DFT results

binary-encounter-Bethe (BEB) theory on Hartree-Fock orbitals with an ωB97M-V threshold gives gaseous GeH2(NMe2)2 (name: bis(dimethylamino)germane) (remark: not checked against measurements) an electron-impact TICS at 10 eV of 0.410 Å², an electron-impact TICS at 12 eV of 1.04 Å², an electron-impact TICS at 15 eV of 2.60 Å², an electron-impact TICS at 20 eV of 6.69 Å², an electron-impact TICS at 30 eV of 13.0 Å² and an electron-impact TICS at 50 eV of 18.3 Å².
r2SCAN+rVV10 gives initially bare RuAl(110), after adsorbing 16.0 F per nm² (1.00 nm² cell) (remark: a rebuilt layer, which a real surface needn't reach; r2SCAN+rVV10's magnetism here may be an artefact) a mean net Bader charge on added F coordinated to 2 Al and lying more than 0.6 Å below at least one of them of -0.94 e and a d_avg(F–Al) for introduced F bound to 2 Al (the highest of them more than 0.6 Å above that F) of 1.830 Å.
DFT-LDA predicts that wurtzite-structure AlN containing 16.7 at.% magnesium and 16.7 at.% silicon relative to total cations ((0001) film at 0% biaxial strain, one quasi-random Al32Mg8Si8N48 cell) (remark: not checked against measurements) has a √(C_33^D/ρ) of 10.55 km/s.
HISS + transition-state theory with r2SCAN prefactors predicts that hydrogen interstitial (H_i) in a-In-Ga-Zn-O with In:Ga:Zn = 5:1:6 (162-atom sample no. 3) (remark: a learned potential made the glass; the activation energy is too high, to judge by measurements; the highest saddle's energy is only estimated) has an activation energy of the defect's diffusivity at charge +1, 100 to 400 °C of 1.21 eV and an Arrhenius pre-exponential of the diffusivity as log10(D_0 in cm²/s), q = +1, T = 100–400 °C of -1.5.
optB88-vdW//rev-vdW-DF2 predicts that the aluminum amidinate Al(iPr-amd)(CH3) on the CoAl (110) surface terminated by aluminum and cobalt (iPr-amd: N,N'-diisopropylacetamidinate) (remark: the same calculation in rev-vdW-DF2 missed its lab check; some starts fell apart, so it may be short-lived) has a ΔE_f [Al(s), CH4(g), NH3(g), H2(g) reference] of 3.95 eV.
B2GP-PLYP-D3(BJ)//ωB97X-D3(BJ) predicts that gaseous MoO2Cl(OEt) (name: chloro(ethoxo)dioxomolybdenum) (remark: not checked against measurements; spin-contaminated) has a vertical ionisation energy (VIE) of 11.54 eV.
rev-vdW-DF2 on r2SCAN+rVV10 geometries predicts that single Cs atom on free-standing ML 1H-MoSe2 with one empty Se column (remark: the same calculation in r2SCAN+rVV10 missed its lab check) has an E_bind at the most favourable binding site, free-atom reference, positive when bound of 2.55 eV, an E_TS − E_free atom for penetration through the sheet of 3.16 eV, a most favorable site energy, adatom on the perfect sheet as reference of -1.08 eV and an energy of the penetration transition state referenced to the adatom on the pristine sheet of 4.63 eV.
ωB97M-V//r2SCAN+rVV10 gives the etch step (*Ge)2(*GeH)SiF + HF(g) + H2O(g) → (*Ge)2SiF2 + *GeH2 + H2O(g) (HF breaking the Si-Ge dimer bond, with H2O as the proton's relay) on (100)-(2×1) Si0.5Ge0.5 with one H on each dimer atom (at a site where one Si atom starts bonded to F at 1.61, Ge at 2.38, Ge at 2.39, Ge at 2.45 Å, 1.22 nm² cell) (remark: r2SCAN+rVV10 missed its lab check on barriers; a higher saddle may lie on the way; a lower path may exist; one random arrangement of the alloy; the saddle covers only a later part of the step; the saddle covers only part of the step) a reverse barrier from the adsorbed products of 1.84 eV.
transition-state theory on rev-vdW-DF2//r2SCAN+rVV10 gives the reaction MoO2Cl2 → MoO2Cl2* (between the inhibitors) at a full inhibitor layer of butylamine (bound by BuNH2 → C4H10N* + ½ H2; 5.9 per nm²), less one molecule per cell, on clean (110) facet of Mo (1.54 nm² cell, gas at 10 Pa) (remark: not checked against measurements; from a constrained structure, not a true saddle; the adsorbed precursor is ionized, so this holds only at about one per cell; the inhibitors move aside, over an unknown barrier; the top may be a constrained point on the way into the layer; with estimated vibrations) a log10(k/s⁻¹) from the adsorbed state at 400 °C of 1.6.
B2GP-PLYP-D3(BJ)//ωB97X-D3(BJ) gives gaseous Ta(NtBu)(NEt2)3 (name: (tert-butylimido)tris(diethylamido)tantalum (TBTDET)) (remark: not checked against measurements) a vertical ionisation energy (VIE) of 7.03 eV and an adiabatic ionisation energy of 6.80 eV.
rev-vdW-DF2//r2SCAN+rVV10 predicts that the reaction O-H* + HfCp2Me2 → O-Hf(C5H5)2Me* + CH4 (HfCp2Me2 = bis(cyclopentadienyl)dimethylhafnium) on amorphous Al2O3 with 7.2 OH per 100 Å² of surface (1.11 nm² cell) (remark: not checked against measurements; one patch of a glass that a learned potential made; the slab has a lower form) has a final-state energy with products adsorbed, relative to reactants at infinite separation of -2.60 eV, a reaction energy from the separated reactants to the separated products of -2.44 eV and a desorption energy E_des of the gas-phase product of 0.16 eV.
RPBE on r2SCAN geometries predicts that silver substituting for nitrogen in molybdenum mononitride (Pnma, no. 62) (remark: not checked against measurements; the perfect host can distort, which makes this less sure) has a solution energy of Ag relative to bulk Ag and N2 of 6.89 eV.
r2SCAN+rVV10 gives Mg/Zr co-substituted AlN in the layered hexagonal phase, kept flat, with cation-site fractions of 12.5% and 12.5%, respectively (stress-free, one quasi-random Al36Mg6Zr6N48 cell) a cell volume normalized per cation site of 21.16 Å^3 and a lattice constant ratio (c/a) of 1.263.
transition-state theory with Eckart tunneling on CCSD(T)//ωB97X-D3(BJ) gives the gas-phase ligand-exchange reaction VOCl3 + Al(CH3)3 → VO(CH3)Cl2 + Al(CH3)2Cl (remark: not checked against measurements; overstated, as the saddle lies below the reactants; its basis overbinds saddles with such heavy atoms, so the barrier is probably too low) a base-10 logarithm of the limiting high-pressure rate constant k_∞ in cm³ molecule⁻¹ s⁻¹ at 100 °C of -13.1, a base-10 logarithm of the limiting high-pressure rate constant k_∞ in cm³ molecule⁻¹ s⁻¹ at 200 °C of -13.6, a base-10 logarithm of the limiting high-pressure rate constant k_∞ in cm³ molecule⁻¹ s⁻¹ at 300 °C of -13.9 and a base-10 logarithm of the limiting high-pressure rate constant k_∞ in cm³ molecule⁻¹ s⁻¹ at 400 °C of -14.1.
rev-vdW-DF2//r2SCAN+rVV10 predicts that a neutral Ga atom on Ge's site in hydrogen-passivated germanium (001) surface with 2×1 periodicity (1.28 nm² cell) (remark: r2SCAN+rVV10 missed its lab check) has an E(top layer) − E(layer 9) of 0.17 eV, a layer-9-to-layer-2 segregation energy, negative values favour segregation of 0.13 eV, a segregation energy from the ninth to the third atomic layer (between the dimer rows), negative if favourable of -0.10 eV, a third-layer segregation energy under a dimer row, referenced to the ninth layer, negative if favourable of 0.27 eV, a ΔE(9→4) between dimer rows, negative when favorable of -0.02 eV and an E_seg(9→4), site below a dimer row, negative = favourable of 0.17 eV.
GGA-PBEsol gives TiO2 (structure type: anatase) ((001) film clamped to the lattice of SrVO3, space group I41/amd) (remark: not checked against measurements) a lowest optical phonon frequency at q = 0 (24-atom cell, no non-analytic correction) of 63 cm^-1 and a highest Γ-point optical phonon frequency (24-atom cell, without LO-TO splitting) of 787 cm^-1.